Relaxed structures from a DFT study of these cases:
- a 2-atom Mo cluster on bare monoclinic WO3(001)
- a single Mo adatom on bare monoclinic WO3(001)
- a 3-atom Mo cluster on bare monoclinic WO3(001)
- a 4-atom Mo cluster on bare monoclinic WO3(001)
- a 5-atom Mo cluster on bare monoclinic WO3(001)
- a 6-atom Mo cluster on bare monoclinic WO3(001)

They can include metastable forms and reference structures, such as a clean host or a free molecule. Learned potentials proposed many of the starting structures, and made any amorphous part.

A slab (Mo6O96W32, net moment 1.2 μB), relaxed in PBEsol with the first 64 atoms held:
134
Lattice="10.4162 0 0 -0.0416 10.4161 0 0 0 34.3" pbc="T T F"
O 4.424 1.112 2
O 9.318 1.441 2.007
O 9.612 6.32 2
O 4.089 6.649 2.007
W 4.149 1.048 3.661
W 9.276 1.123 3.662
O 8.126 4.812 3.746
O 2.88 4.854 3.699
W 4.048 6.331 3.662
W 9.336 6.256 3.661
O 2.897 10.02 3.746
O 8.067 10.062 3.699
O 2.665 2.281 3.782
O 5.56 5.126 3.781
O 7.852 7.489 3.782
O 0.332 10.335 3.781
O 7.857 2.3 4.171
O 0.109 2.528 4.24
O 5.28 2.56 4.194
O 0.368 5.108 4.168
O 2.628 7.508 4.171
O 5.297 7.736 4.24
O 0.051 7.768 4.194
O 5.555 10.316 4.168
W 1.564 3.659 4.407
W 6.673 3.763 4.408
W 6.751 8.867 4.407
W 1.444 8.971 4.408
O 9.296 0.739 5.964
O 3.805 1.02 5.976
O 4.067 5.947 5.964
O 8.992 6.228 5.976
O 1.916 3.687 6.095
O 6.723 4.072 6.104
O 7.103 8.895 6.095
O 1.494 9.28 6.104
W 4.214 0.994 7.665
W 9.344 1.102 7.664
O 0.459 2.131 7.727
O 5.624 2.179 7.666
O 8.207 2.538 7.728
O 0.05 4.708 7.725
W 9.402 6.202 7.665
W 4.115 6.31 7.664
O 5.646 7.339 7.727
O 0.395 7.387 7.666
O 2.978 7.746 7.728
O 5.237 9.916 7.725
O 3.039 2.491 8.233
O 5.211 4.751 8.222
O 2.626 5.152 8.223
O 8.226 7.699 8.233
O -0.018 9.959 8.222
O 7.813 10.36 8.223
W 1.601 3.622 8.293
W 6.707 3.694 8.293
O 7.883 5.107 8.284
W 6.788 8.83 8.293
W 1.478 8.902 8.293
O 2.654 10.315 8.284
O 4.554 1.029 9.857
O 9.432 1.367 9.868
O 9.741 6.237 9.857
O 4.203 6.575 9.868
O 6.737 3.341 10.018
O 1.217 3.573 10.022
O 1.521 8.532 10.035
O 6.439 8.78 10.026
O 3.071 4.723 11.533
W 4.274 1.027 11.602
W 9.414 0.993 11.567
W 4.201 6.198 11.559
W 9.428 6.216 11.565
O 8.264 9.907 11.616
O 2.747 2.11 11.699
O 8.308 4.701 11.683
O 7.896 7.328 11.678
O 0.489 10.302 11.736
O 5.714 5.103 11.792
O 3.092 9.899 11.755
O 7.935 2.103 12.035
W 1.591 3.598 12.036
O 0.469 5.113 12.048
O 5.722 10.313 12.037
O 0.136 2.447 12.149
O 5.337 2.519 12.106
O 2.705 7.3 12.086
O 0.071 7.711 12.09
O 5.289 7.68 12.146
W 1.604 8.813 12.101
W 6.776 8.789 12.123
W 6.857 3.613 12.211
O 9.31 0.667 13.682
O 4.141 5.837 13.735
O 9.015 6.148 13.719
O 4.138 0.913 13.753
O 1.928 3.739 13.801
O 6.995 8.765 13.944
O 7.018 3.773 14.003
O 1.563 8.988 13.967
O 10.367 2.607 15.233
W 9.357 0.868 15.412
W 4.205 6.079 15.432
W 9.337 6.187 15.413
W 4.198 1.016 15.549
O 0.531 5.314 15.518
O 2.595 2.076 15.619
O 5.384 2.527 15.748
W 1.544 3.749 15.715
O 2.661 7.174 15.74
O 5.233 7.633 15.762
O 10.374 7.728 15.816
O 5.761 5.128 15.947
W 1.573 8.641 15.903
O 3.166 9.812 15.925
O 8.345 9.83 15.919
O 5.725 10.326 15.898
O 0.555 0.035 16.01
O 7.848 7.14 16.034
W 6.798 8.644 15.981
O 8.125 2.091 16.229
W 6.884 3.66 16.189
O 3.183 4.698 16.155
O 8.563 4.68 16.302
Mo 10.059 2.872 17.192
Mo 2.401 2.267 17.592
O 1.671 8.853 17.732
Mo 5.093 2.34 17.805
O 1.169 3.921 17.847
O 6.753 8.828 17.784
Mo 5.607 0.089 17.941
Mo 0.588 0.806 17.87
Mo 3.279 10.311 17.916
O 6.692 3.641 18.026

A slab (Mo6O96W32, net moment 1.2 μB), relaxed in rev-vdW-DF2 with the first 64 atoms held:
134
Lattice="10.4162 0 0 -0.0416 10.4161 0 0 0 34.3" pbc="T T F"
O 4.424 1.112 2
O 9.318 1.441 2.007
O 9.612 6.32 2
O 4.089 6.649 2.007
W 4.149 1.048 3.661
W 9.276 1.123 3.662
O 8.126 4.812 3.746
O 2.88 4.854 3.699
W 4.048 6.331 3.662
W 9.336 6.256 3.661
O 2.897 10.02 3.746
O 8.067 10.062 3.699
O 2.665 2.281 3.782
O 5.56 5.126 3.781
O 7.852 7.489 3.782
O 0.332 10.335 3.781
O 7.857 2.3 4.171
O 0.109 2.528 4.24
O 5.28 2.56 4.194
O 0.368 5.108 4.168
O 2.628 7.508 4.171
O 5.297 7.736 4.24
O 0.051 7.768 4.194
O 5.555 10.316 4.168
W 1.564 3.659 4.407
W 6.673 3.763 4.408
W 6.751 8.867 4.407
W 1.444 8.971 4.408
O 9.296 0.739 5.964
O 3.805 1.02 5.976
O 4.067 5.947 5.964
O 8.992 6.228 5.976
O 1.916 3.687 6.095
O 6.723 4.072 6.104
O 7.103 8.895 6.095
O 1.494 9.28 6.104
W 4.214 0.994 7.665
W 9.344 1.102 7.664
O 0.459 2.131 7.727
O 5.624 2.179 7.666
O 8.207 2.538 7.728
O 0.05 4.708 7.725
W 9.402 6.202 7.665
W 4.115 6.31 7.664
O 5.646 7.339 7.727
O 0.395 7.387 7.666
O 2.978 7.746 7.728
O 5.237 9.916 7.725
O 3.039 2.491 8.233
O 5.211 4.751 8.222
O 2.626 5.152 8.223
O 8.226 7.699 8.233
O -0.018 9.959 8.222
O 7.813 10.36 8.223
W 1.601 3.622 8.293
W 6.707 3.694 8.293
O 7.883 5.107 8.284
W 6.788 8.83 8.293
W 1.478 8.902 8.293
O 2.654 10.315 8.284
O 4.554 1.029 9.857
O 9.432 1.367 9.868
O 9.741 6.237 9.857
O 4.203 6.575 9.868
O 6.736 3.305 10.018
O 1.191 3.572 10.026
O 1.523 8.503 10.036
O 6.412 8.781 10.026
O 3.091 4.681 11.513
W 4.26 1.018 11.597
W 9.426 0.96 11.566
W 4.214 6.169 11.559
W 9.411 6.21 11.569
O 8.29 9.861 11.601
O 2.709 2.062 11.685
O 8.343 4.648 11.678
O 7.861 7.288 11.663
O 3.13 9.85 11.749
O 0.526 10.313 11.711
O 5.752 5.112 11.757
O 7.909 2.045 12.074
O 5.294 2.533 12.134
W 1.577 3.591 12.051
O 0.491 5.133 12.089
O 2.681 7.253 12.13
O 0.043 7.728 12.125
W 1.613 8.788 12.135
O 5.747 10.337 12.068
O 0.104 2.457 12.185
W 6.865 3.581 12.226
O 5.26 7.688 12.18
W 6.764 8.783 12.158
O 9.342 0.584 13.706
O 4.182 5.751 13.736
O 8.946 6.131 13.736
O 4.105 0.882 13.792
O 1.982 3.696 13.811
O 7.016 3.774 14.014
O 7.017 8.752 13.964
O 1.579 9.04 13.988
O 10.36 2.583 15.238
W 9.359 0.837 15.434
W 4.204 6.064 15.429
W 9.319 6.159 15.427
O 0.534 5.296 15.458
W 4.189 0.986 15.573
O 2.638 7.147 15.648
O 2.559 2.019 15.695
W 1.55 3.732 15.732
O 5.336 2.53 15.781
O 5.209 7.642 15.767
O 10.35 7.71 15.835
W 1.557 8.618 15.947
O 5.776 5.137 15.997
O 3.179 9.791 16.033
O 8.345 9.794 15.979
O 5.728 10.326 15.973
O 0.537 0.007 16.127
O 7.823 7.096 16.084
W 6.793 8.624 16.062
O 8.081 2.056 16.201
W 6.861 3.637 16.241
O 3.194 4.683 16.191
O 8.601 4.636 16.367
Mo 10.02 2.916 17.202
Mo 2.353 2.266 17.676
O 1.755 8.722 17.758
Mo 5.083 2.353 17.868
O 1.136 3.974 17.857
O 6.729 8.78 17.861
Mo 5.6 0.107 18.048
Mo 0.513 0.856 17.982
Mo 3.272 10.302 18.039
O 6.72 3.634 18.094

A slab (Mo6O96W32, net moment 0.2 μB), relaxed in PBEsol with the first 64 atoms held:
134
Lattice="10.4162 0 0 -0.0416 10.4161 0 0 0 34.3" pbc="T T F"
O 4.424 1.112 2
O 9.318 1.441 2.007
O 9.612 6.32 2
O 4.089 6.649 2.007
W 4.149 1.048 3.661
W 9.276 1.123 3.662
O 8.126 4.812 3.746
O 2.88 4.854 3.699
W 4.048 6.331 3.662
W 9.336 6.256 3.661
O 2.897 10.02 3.746
O 8.067 10.062 3.699
O 2.665 2.281 3.782
O 5.56 5.126 3.781
O 7.852 7.489 3.782
O 0.332 10.335 3.781
O 7.857 2.3 4.171
O 0.109 2.528 4.24
O 5.28 2.56 4.194
O 0.368 5.108 4.168
O 2.628 7.508 4.171
O 5.297 7.736 4.24
O 0.051 7.768 4.194
O 5.555 10.316 4.168
W 1.564 3.659 4.407
W 6.673 3.763 4.408
W 6.751 8.867 4.407
W 1.444 8.971 4.408
O 9.296 0.739 5.964
O 3.805 1.02 5.976
O 4.067 5.947 5.964
O 8.992 6.228 5.976
O 1.916 3.687 6.095
O 6.723 4.072 6.104
O 7.103 8.895 6.095
O 1.494 9.28 6.104
W 4.214 0.994 7.665
W 9.344 1.102 7.664
O 0.459 2.131 7.727
O 5.624 2.179 7.666
O 8.207 2.538 7.728
O 0.05 4.708 7.725
W 9.402 6.202 7.665
W 4.115 6.31 7.664
O 5.646 7.339 7.727
O 0.395 7.387 7.666
O 2.978 7.746 7.728
O 5.237 9.916 7.725
O 3.039 2.491 8.233
O 5.211 4.751 8.222
O 2.626 5.152 8.223
O 8.226 7.699 8.233
O -0.018 9.959 8.222
O 7.813 10.36 8.223
W 1.601 3.622 8.293
W 6.707 3.694 8.293
O 7.883 5.107 8.284
W 6.788 8.83 8.293
W 1.478 8.902 8.293
O 2.654 10.315 8.284
O 4.554 1.029 9.857
O 9.432 1.367 9.868
O 9.741 6.237 9.857
O 4.203 6.575 9.868
O 6.729 3.297 10.019
O 1.281 3.567 10.045
O 1.53 8.477 10.029
O 6.431 8.813 10.02
W 4.265 1.004 11.561
W 9.418 1.017 11.571
O 8.288 4.675 11.624
W 4.217 6.224 11.573
W 9.396 6.206 11.586
O 3.118 9.9 11.625
O 2.736 2.098 11.725
O 3.078 4.721 11.659
O 5.718 5.101 11.727
O 7.914 7.365 11.654
O 8.268 9.941 11.661
O 0.489 10.306 11.662
W 1.6 8.815 11.976
O 7.946 2.093 12.088
O 5.297 2.515 12.089
W 1.614 3.592 12.117
W 6.821 3.599 12.142
O 0.496 5.067 12.079
O 2.731 7.319 12.115
O 0.118 7.706 12.1
O 5.312 7.668 12.15
O 5.687 10.342 12.061
O 0.139 2.439 12.193
W 6.788 8.818 12.168
O 9.061 6.12 13.562
O 9.456 0.551 13.813
O 4.199 5.801 13.766
O 1.745 9.293 13.835
O 4.02 0.911 13.85
O 6.856 3.736 13.948
O 6.943 8.878 13.93
O 1.978 3.522 13.958
O 0.515 7.443 15.031
W 9.485 6.14 15.301
W 9.482 0.853 15.509
O 0.318 4.738 15.492
W 4.294 6.086 15.461
W 4.247 0.882 15.554
O 3.193 7.667 15.555
O 8.336 7.734 15.608
W 1.724 8.773 15.602
O 0.573 1.961 15.714
O 8.383 2.343 15.755
O 5.722 7.21 15.821
O 5.742 1.998 15.944
W 1.737 3.439 15.902
O 8.04 5.038 15.872
O 5.324 9.86 15.894
W 6.861 3.479 16.032
O 5.346 4.627 15.979
O 3.229 2.383 16.181
W 6.827 8.746 16.19
O 2.77 10.243 16.204
O 7.981 10.255 16.184
O 2.79 5.204 16.314
O 0.06 9.764 16.298
Mo 9.741 7.908 17.098
Mo 0.957 5.747 17.312
O 1.343 7.735 17.439
O 1.196 3.635 17.721
O 7.161 3.737 17.806
Mo 8.526 5.32 17.907
O 6.573 8.638 17.997
Mo 7.952 7.411 18.811
Mo 0.057 4.571 19.158
Mo 10.282 6.93 19.369

A slab (Mo6O96W32, net moment 0.2 μB), relaxed in rev-vdW-DF2 with the first 64 atoms held:
134
Lattice="10.4162 0 0 -0.0416 10.4161 0 0 0 34.3" pbc="T T F"
O 4.424 1.112 2
O 9.318 1.441 2.007
O 9.612 6.32 2
O 4.089 6.649 2.007
W 4.149 1.048 3.661
W 9.276 1.123 3.662
O 8.126 4.812 3.746
O 2.88 4.854 3.699
W 4.048 6.331 3.662
W 9.336 6.256 3.661
O 2.897 10.02 3.746
O 8.067 10.062 3.699
O 2.665 2.281 3.782
O 5.56 5.126 3.781
O 7.852 7.489 3.782
O 0.332 10.335 3.781
O 7.857 2.3 4.171
O 0.109 2.528 4.24
O 5.28 2.56 4.194
O 0.368 5.108 4.168
O 2.628 7.508 4.171
O 5.297 7.736 4.24
O 0.051 7.768 4.194
O 5.555 10.316 4.168
W 1.564 3.659 4.407
W 6.673 3.763 4.408
W 6.751 8.867 4.407
W 1.444 8.971 4.408
O 9.296 0.739 5.964
O 3.805 1.02 5.976
O 4.067 5.947 5.964
O 8.992 6.228 5.976
O 1.916 3.687 6.095
O 6.723 4.072 6.104
O 7.103 8.895 6.095
O 1.494 9.28 6.104
W 4.214 0.994 7.665
W 9.344 1.102 7.664
O 0.459 2.131 7.727
O 5.624 2.179 7.666
O 8.207 2.538 7.728
O 0.05 4.708 7.725
W 9.402 6.202 7.665
W 4.115 6.31 7.664
O 5.646 7.339 7.727
O 0.395 7.387 7.666
O 2.978 7.746 7.728
O 5.237 9.916 7.725
O 3.039 2.491 8.233
O 5.211 4.751 8.222
O 2.626 5.152 8.223
O 8.226 7.699 8.233
O -0.018 9.959 8.222
O 7.813 10.36 8.223
W 1.601 3.622 8.293
W 6.707 3.694 8.293
O 7.883 5.107 8.284
W 6.788 8.83 8.293
W 1.478 8.902 8.293
O 2.654 10.315 8.284
O 4.554 1.029 9.857
O 9.432 1.367 9.868
O 9.741 6.237 9.857
O 4.203 6.575 9.868
O 6.732 3.263 10.017
O 1.252 3.566 10.048
O 1.536 8.439 10.028
O 6.399 8.812 10.02
W 4.248 1.002 11.564
W 9.44 0.981 11.568
O 8.332 4.622 11.625
O 3.107 4.673 11.637
W 4.239 6.19 11.572
W 9.373 6.203 11.59
O 7.869 7.319 11.627
O 3.16 9.844 11.62
O 8.298 9.89 11.629
O 0.534 10.32 11.633
O 2.697 2.052 11.709
O 5.761 5.11 11.699
W 1.617 8.777 11.984
O 7.924 2.031 12.122
O 5.264 2.532 12.11
W 1.601 3.592 12.137
O 0.522 5.092 12.118
O 0.083 7.731 12.114
O 5.715 10.366 12.091
O 0.111 2.447 12.231
W 6.839 3.561 12.16
O 2.705 7.262 12.151
O 5.281 7.676 12.191
W 6.776 8.818 12.181
O 9.028 6.127 13.593
O 9.47 0.458 13.821
O 4.231 5.712 13.779
O 1.753 9.301 13.838
O 3.984 0.892 13.861
O 6.992 8.866 13.94
O 2.011 3.506 13.968
O 6.866 3.746 13.955
O 0.598 7.357 14.997
W 9.514 6.124 15.328
W 9.508 0.798 15.514
O 0.306 4.682 15.529
W 4.333 6.036 15.473
O 3.262 7.654 15.539
W 4.253 0.858 15.565
W 1.759 8.721 15.6
O 0.623 1.893 15.71
O 8.44 2.335 15.734
O 8.382 7.73 15.679
O 5.785 7.154 15.81
O 5.793 1.941 15.908
W 1.752 3.403 15.932
O 8.042 5.029 15.924
O 5.316 9.806 15.896
O 5.361 4.572 16.047
W 6.903 3.438 16.074
O 3.279 2.373 16.223
W 6.837 8.725 16.223
O 2.767 10.22 16.235
O 7.979 10.258 16.237
O 2.803 5.188 16.33
O 0.064 9.69 16.307
Mo 9.765 7.862 17.2
Mo 0.991 5.716 17.383
O 1.389 7.71 17.441
O 1.222 3.561 17.754
O 7.193 3.635 17.857
Mo 8.562 5.263 17.967
O 6.59 8.577 18.029
Mo 7.983 7.346 18.908
Mo 0.085 4.482 19.223
Mo 10.291 6.836 19.517
